{"formula": "ZrO₂:Gd,Si (antipolar Pbca, Gd = 12.5% of cations, Si = 6.25% of cations, compensating V_O = 3.12% of O sites)", "case": "fully relaxed Zr₂₆Gd₄Si₂O₆₂ supercell, one special quasi-random structure", "xc": "r2SCAN+rVV10", "average Bader charge of Gd [e]": 2.22, "average Bader charge of Zr [e]": 2.68, "average Bader charge of Si [e]": 3.30, "average Bader charge of O [e]": -1.37}
{"formula": "Ru/a-Al₂O₃/Ru metal–insulator–metal (MIM) stack with (0001) electrode faces", "case": "interface #2", "xc": "r2SCAN meta-GGA", "remark": "one small model of the interface; the same calculation in HSE06 failed its lab check on electron barriers", "hole barrier Φ_h (E_F to oxide VBM) [eV]": 2.75}
{"formula": "zinc blende silicon carbide", "case": "indium on the carbon site (InC)", "xc": "DD-RSH-CAM", "remark": "a further charge may be stable; this method missed its lab check", "q_min (lowest stable charge state) [e]": -1}
{"formula": "the gas-phase ligand exchange PtCl2(CO)2 + SiH2I2 → PtClI(CO)2 + SiH2ClI", "xc": "ωB97X-D3(BJ)", "entropy change of the reaction at 298 K and 1 bar [J/(mol K)]": 10.1, "ΔZPE of reaction [kJ/mol]": 0.1}
{"formula": "hydroxyl-covered monoclinic HfO₂(001) with a bridging OH density of 7.6 × 10¹⁴ cm⁻²", "case": "Mo atom (in ClMoO2; bonded to 2 O and Cl, and to 3 O of the surface) of the adsorbed product of the step O-H* + MoO2Cl2 → O-MoO2Cl* + HCl, coverage = 0.95/nm2", "xc": "HSE06 ΔSCF on r2SCAN+rVV10 geometries", "remark": "its lab check passed, but had no case like this; its calibration, in a metal, may not carry over; the product may have lower forms; less sure, as electrons probably drifted into a level that the hole pulls down; functionals disagree widely; less sure for a transition metal in a compound", "Mo 3d5/2 binding energy (referenced to the vacuum level of the adsorbate-free surface, calibrated to one measured line) [eV]": 238.41}
{"formula": "Al₀.₆₇Sc₀.₃₃N (wurtzite), Ga content 8.33% of cation sites", "case": "cell relaxed to zero stress, single Al₂₈Sc₁₆Ga₄N₄₈ SQS, all units switched together via the layered hexagonal phase", "xc": "r2SCAN+rVV10", "remark": "not checked against measurements", "energy barrier for polarization reversal [meV per formula unit]": 97.6, "relative energy of the reversed state (initial state = 0, dopants not redistributed) [meV per formula unit]": 2.0}
{"formula": "aqueous equilibrium [Fe(C2O4)2(H2O)2]⁻ + C2O4²⁻ ⇌ [Fe(C2O4)3]³⁻ + 2 H2O", "case": "ligand, in any protonation state: oxalate", "xc": "PBE0-D3(BJ)/SMD//B3LYP-D4 with 12 explicit outer waters", "remark": "the same calculation in ωB97M-V/SMD missed its lab check; the method's mean absolute error on like measurements is 2.2 log units", "log10 of the association constant at 25 °C": 4.1}
{"formula": "the aqueous half-reaction [Ru(OH)3(H2O)3] + H⁺ + e⁻ ⇌ [Ru(OH)2(H2O)4]", "xc": "r2SCAN-D4/SMD//B3LYP-D4 with 12 explicit outer waters", "remark": "the method's mean absolute error on like measurements is 0.30 V", "E°_red (vs. SHE) [V]": -0.65}
{"formula": "one Nb atom on free-standing pristine monolayer 1H-MoTe2", "xc": "r2SCAN+rVV10", "remark": "not checked against measurements; the top is a crossing of two electronic states; assumes that the spin changes freely", "cross-layer diffusion barrier from the global-minimum site [eV]": 3.84}
{"formula": "amorphous Al2O3 with 7.2 OH per nm²", "case": "reaction [C5H7O2]* + Mo(C6H6)2 → [C5H7O2]Mo(C6H6)* + C6H6 at a full inhibitor layer of acetylacetone (enol) (bound by Hacac + OH* → C5H7O2* + H2O; 3.6 per nm²), 1.11 nm² cell, gas at 10 Pa", "xc": "transition-state theory on r2SCAN+rVV10", "remark": "not checked against measurements; a structure isn't fully relaxed; from a constrained structure, not a true saddle; one patch of a glass that a learned potential made; the slab has a lower form; the top may be a constrained point on the way into the layer; the true top may be higher; with estimated vibrations", "log10 of the site-normalized net reaction rate in s⁻¹ at 150 °C, with competing channels neglected": -15.2, "log10 of the site-normalized net reaction rate in s⁻¹ at 250 °C, with competing channels neglected": -12.1, "log10 of the site-normalized net reaction rate in s⁻¹ at 350 °C, with competing channels neglected": -10.0}
{"formula": "the reaction cyclo[CCHCHCHCHCH]* → CHCHCHCHCHC* on Ni(111)", "xc": "RPBE//rev-vdW-DF2", "forward activation barrier from the adsorbed reactant [eV]": 0.72}
{"formula": "ferroelectric orthorhombic zirconium oxide", "case": "fluorine on the oxygen site (FO), 4a site with 3 Zr and 1 O neighbours averaging 2.23 Å, best-case growth for this defect, Δμ_F = -4.95 eV and Δμ_O = -5.37 eV referenced to the elemental phases", "xc": "r2SCAN with HSE06 band edges + a polaron self-interaction correction", "remark": "not checked against measurements", "charge-state 0 formation energy (E_F at the VB maximum) [eV]": 0.66}
{"formula": "clean Ru(0001)", "case": "reaction C6H6N* + H2 → aniline + H* at a full inhibitor layer of aniline (bound by aniline → C6H6N* + ½ H2; 1.9 per nm²), 1.57 nm² slab cell, gas phase at 10 Pa", "xc": "transition-state theory on optB88-vdW//r2SCAN+rVV10", "remark": "r2SCAN+rVV10 missed its lab check on layers' densities and losses; the loss may only thin the layer", "log10 of the site-normalized net reaction rate in s⁻¹ at 150 °C, with competing channels neglected": -10.2, "log10 of the site-normalized net reaction rate in s⁻¹ at 250 °C, with competing channels neglected": -6.6, "log10 of the site-normalized net reaction rate in s⁻¹ at 350 °C, with competing channels neglected": -4.2, "log10 of the site-normalized net reaction rate in s⁻¹ at 450 °C, with competing channels neglected": -2.5}
{"formula": "pristine GaN (10-10) facet", "case": "surface N atom (bonded to 3 Ga, and to B of the adsorbate; level with the adsorbate-free surface's top heavy atom) beside reacted BCl3 (split into BCl2 (on N) and Cl (on Ga)), coverage = 1.01/nm2", "xc": "r2SCAN+rVV10", "remark": "other products may be lower", "shortest N-Ga bond distance [angstrom]": 1.94, "longest N–Ga bond length [angstrom]": 2.03, "r(N_surf–B_ads) [angstrom]": 1.40}
{"formula": "N₂/Cu(111), clean surface", "case": "adsorbed without dissociation, 1.14/nm²", "xc": "vdW-DF2", "remark": "the same calculation in r2SCAN+rVV10 missed its lab check", "binding energy to the surface (negative if bound) [eV]": -0.09}
{"formula": "a regular Si-Si bond near the interface of nitrided SiO2 on Si(001)", "case": "1.2 Å into the Si from interface 1, total charge 0, reaction: Si-Si + NH3 → Si-NH2 + H-Si", "xc": "HSE06 + transition-state theory with a kT/h prefactor", "remark": "one path at one site in one model; not checked against measurements", "lg(k_f/s⁻¹), ZPE-corrected, at 125 °C": -11.7, "lg(k_f/s⁻¹), ZPE-corrected, at 400 °C": -1.4, "base-10 logarithm of the reverse rate constant (s⁻¹) including zero-point energy at 125 °C": -4.2, "base-10 logarithm of the reverse rate constant (s⁻¹) including zero-point energy at 400 °C": 3.0}
{"formula": "substitutional P on Ni sites at the NiAl(110)/TaN(0001) interface (WC-type TaN, Ta-terminated)", "case": "interfacial solute density of one atom per 1.51 nm², 13:20 surface cells in coincidence at 16.1°, TaN side strained by 1.5% and -0.6%", "xc": "r2SCAN meta-GGA", "remark": "this method missed its lab check; an idealized interface, with no sites tried inside the TaN; the host has moments that may be an artifact; the conductor would break within itself first", "ΔW_sep per solute atom (Rice-Wang), solute on the TaN fracture surface, negative for embrittlement [eV]": -1.79, "areal change in work of separation caused by the solute (negative if embrittling), solute on the TaN fracture surface [J/m²]": -0.19}
{"formula": "α-cristobalite SiO₂ (101) with silanol number α_OH = 4.9 nm⁻² (single silanols)", "case": "C atom (in C9H21HfO3; bonded to 3 H and C; one of 6 alike) of the adsorbed product of the step O-H* + Hf(OiPr)4 → O-Hf(OiPr)3* + iPrOH, coverage = 0.61/nm2", "xc": "HSE06 ΔSCF on r2SCAN+rVV10 geometries", "remark": "not checked against measurements; the product may have lower forms", "core-level C 1s binding-energy shift (relative to C bonded to 3 H and C in gaseous Hf(OiPr)4) [eV]": 0.06}
{"formula": "gaseous Mo(CO)(PH3)⁻", "case": "doublet, rearranged, anion of: carbonyl(phosphine)molybdenum", "xc": "ωB97X-D3(BJ)", "distance between Mo and C [angstrom]": 1.842, "distance between Mo and P [angstrom]": 2.305}
{"formula": "isolated neutral Nb–Ba atom pair", "case": "lowest-lying state found, unrestricted orbitals", "xc": "scalar-relativistic PBE0", "remark": "unlike r2SCAN's", "net number of unpaired electrons at 0.4 Å": 3}
{"formula": "isolated neutral Se–Sr atom pair", "case": "lowest-energy electronic state found", "xc": "scalar-relativistic r2SCAN", "energy of the next electron configuration found above the lowest at 0.4 Å separation [eV]": 0.97, "energy of the next electron configuration found above the lowest at 0.6 Å separation [eV]": 0.73, "energy of the next electron configuration found above the lowest at 0.7 Å separation [eV]": 0.79, "energy of the next electron configuration found above the lowest at 0.8 Å separation [eV]": 0.73, "energy of the next electron configuration found above the lowest at 0.9 Å separation [eV]": 0.66, "energy of the next electron configuration found above the lowest at 1 Å separation [eV]": 0.40}
{"formula": "O diffusion along the symmetrical [1-10] tilt boundary (Σ = 3, (112) boundary plane) in face-centred cubic Al", "xc": "RPBE", "remark": "the same calculation in r2SCAN missed its lab check", "migration activation energy E_m of the O interstitial along [1-10] [eV]": 0.38, "migration activation energy E_m of the O interstitial along [11-1] [eV]": 0.90}
{"formula": "reaction IrO(MeCp)* → IrO* + (MeCp)* on Ir(111)", "xc": "r2SCAN+rVV10//rev-vdW-DF2", "remark": "the same calculation in rev-vdW-DF2 missed its lab check; the path may rise further; only an estimate, as no saddle converged", "forward activation barrier from the adsorbed reactant [eV]": 1.09}
{"formula": "a-InGaO (In:Ga = 3:1)", "case": "In atom (bonded to 6 O at 2.04 to 2.42 Å), pristine, quenched model 3", "xc": "HSE06 on r2SCAN geometries", "remark": "such values missed their lab check, which had only other elements; a learned potential made the glass", "C_Q(¹¹⁵In) [MHz]": -296}
{"formula": "bixbyite indium sesquioxide", "case": "nitrogen on the oxygen site adjacent to an oxygen vacancy (NO–VO), lowest-energy configuration for each charge state", "xc": "r2SCAN meta-GGA", "remark": "not checked against measurements", "lowest of the three principal elastic dipole components, charge +1, Fermi level pinned to the VBM (positive = lattice dilation) [eV]": 2.7, "elastic dipole tensor, middle principal component, q = +1, E_F at VBM, positive if the defect expands the lattice [eV]": 4.4, "maximum eigenvalue of the elastic dipole tensor P_ij for q = +1 and E_F = E_VBM (positive = expansive) [eV]": 6.6}
{"formula": "reaction NiCp(NO)(g) + 4 Al(CH3)3(g) → NiAl3(s) + AlCp(g) + HCN(g) + CO(g) + 5/2 H2(g) + 10 CH3(g)", "xc": "ωB97M(2) with measured sublimation enthalpies and rev-vdW-DF2's formation energy of the solid", "remark": "the same calculation in ωB97M-V missed its lab check", "ΔH_298K for the reaction [eV]": 17.61}
{"formula": "a-InGaZnO₄ at a low density of 4.75 g/cm³", "case": "O atom (neighbours Ga at 1.91 Å (which has 4 O), Zn at 1.95 Å (4 O), In at 2.15 Å (5 O), In at 2.49 Å (5 O); H at 2.24 Å; 2.24 Å from the defect) at interstitial H (charge 0; as H on metal; nearest metals In at 2.3 Å, In at 2.5 Å, In at 2.6 Å, Ga at 2.7 Å and In at 2.8 Å)", "xc": "HSE06 on r2SCAN geometries", "remark": "a learned potential made the glass; the structure isn't a minimum in HSE06; this form is never the stable one in HSE06", "isotropic hyperfine interaction constant of the ¹⁷O nucleus [MHz]": -22.5, "smallest-magnitude principal component of the oxygen-17 hyperfine interaction [MHz]": -9.1, "¹⁷O hyperfine principal value (intermediate in magnitude) [MHz]": -9.2, "¹⁷O HFC tensor principal value of greatest magnitude [MHz]": -49.3}
{"formula": "near-interfacial O_i defect in an a-HfO₂/a-SiO₂ stack", "case": "0.7 Å from interface 2 in the amorphous SiO₂ layer, with 1 Hf and 1 Si nearest neighbors at charge 0 versus 2 Hf and 1 Si at charge -2", "xc": "r2SCAN meta-GGA", "remark": "one site in one model; the defect moves or rebonds away from this site; its depth differs with its charge; the same calculation in HSE06 missed its lab check", "effective electron correlation energy, U_eff, of the defect in charge state -1 [eV]": -0.24}
{"formula": "zinc-blende AlP", "sg": "F-43m", "case": "B on Al's site, neutral, 1e20 defects/cm³", "xc": "HSE06 (partly with r2SCAN force constants) + T-matrix and Boltzmann transport", "remark": "the same calculation in r2SCAN missed its lab check", "mode-averaged phonon-defect scattering rate at ν = 1 THz [ns⁻¹]": 0.057, "mode-averaged phonon-defect scattering rate at ν = 1.5 THz [ns⁻¹]": 0.33, "mode-averaged phonon-defect scattering rate at ν = 2 THz [ns⁻¹]": 1.3, "mode-averaged phonon-defect scattering rate at ν = 3 THz [ns⁻¹]": 11, "mode-averaged phonon-defect scattering rate at ν = 4 THz [ns⁻¹]": 48, "mode-averaged phonon-defect scattering rate at ν = 6 THz [ns⁻¹]": 110}
{"formula": "missing O atom near the interface of amorphous SiO₂ with amorphous InGaZnO₄", "case": "5.9 Å into the amorphous SiO2 from interface 2, total charge 0, reaction: Si-Si + HF → Si-F + H-Si", "xc": "r2SCAN meta-GGA", "remark": "one path at one site in one model; may include a change elsewhere in the stack; the reactants have a lower arrangement; not checked against measurements", "energy barrier from the initial state to the transition state [eV]": 1.54, "reaction energy [eV]": -0.52}
{"formula": "Li and V co-doped wurtzite AlN (4.17% and 4.17% of cation sites, respectively)", "case": "fully relaxed Al₄₄Li₂V₂N₄₈ supercell, one special quasi-random structure", "xc": "HSE06 hybrid DFT", "longitudinal wave velocity along the c axis at constant electric displacement [km s⁻¹]": 10.57}
{"formula": "CO adsorbed on the clean NiAl(110) surface", "case": "adsorbed without dissociation, 1.08/nm²", "xc": "r2SCAN+rVV10", "d_min(C_ads-Ni_surf) [angstrom]": 1.75, "largest change in carbon-oxygen bond length on adsorption [angstrom]": 0.020}